crystal, case, method, remark, result
a 4-layer stack of GaSe in AbbA CaaC AbbA BaaB stacking, "sites lettered from the bottom, anions in capitals", HSE06 on r²SCAN+rVV10 geometries, not checked against measurements, theoretical band gap 2.13 eV
RP-type layered perovskite Sr4Hf3O10, "P21/c film in (001) orientation, strained +2% along both in-plane directions", DD-PBE0 on r²SCAN+rVV10 geometries, not checked against measurements; the Ruddlesden-Popper cell can't hold tilts that may lower it, theoretical band gap 6.15 eV
polar orthorhombic (Pca21) ZrO2 with Mg on 6.25% of the cation sites and Ta on 12.5% of the cation sites, "stress-free, one quasi-random Zr26Ta4Mg2O64 cell, lowest unconstrained path found for polarization reversal in 32 formula units", HSE06 on r²SCAN+rVV10 geometries, -, theoretical band gap (at the transition state) 5.20 eV
tetragonal (P42/nmc) ZrO2 with Sc on 12.5% of the cation sites and compensating vacancies on 3.12% of the O sites, "clamped to the polar phase's (111) plane at -2% biaxial strain, in its own lowest orientation, one quasi-random Zr28Sc4O62 cell", HSE06 on r²SCAN+rVV10 geometries, not checked against measurements, theoretical band gap (counting any defect levels) 5.60 eV
"pair of In2S3 monolayers isostructural with α-In2Se3 and stacked as AbBcA (lower, fourfold side down) and BaCcB (upper, fourfold side up)", "strain: -4% biaxial, stacking order: bottom → top, anions: uppercase", HSE06 on r²SCAN+rVV10 geometries, "not checked against measurements; a layer's own planes slip at some shifts, so it may keep its form only by symmetry", theoretical band gap 1.95 eV
monoclinic (P21/c) Hf0.5Zr0.5O2 with Cr on 12.5% of the cation sites and compensating vacancies on 3.12% of the O sites, "stress-free, one quasi-random Hf14Zr14Cr4O62 cell", HSE06 on r²SCAN+rVV10 geometries, not checked against measurements, theoretical band gap (counting any defect levels) 3.88 eV
wurtzite ZnO with S on 8.33% of the anion sites, "stress-free, Zn48O44S4 cell", HSE06 on r²SCAN+rVV10 geometries, this method missed its lab check, theoretical band gap (counting any defect levels) 2.51 eV
rock-salt-structured ZnO with Zn-site Be substitution (4 in 16 f.u.), single quasirandom supercell with P1 symmetry at zero stress, HSE06 on r²SCAN+rVV10 geometries, not checked against measurements; the rock-salt cell is probably only metastable; the rock-salt cell is far from its ideal form; functionals give different forms of the rock-salt cell, theoretical band gap 3.08 eV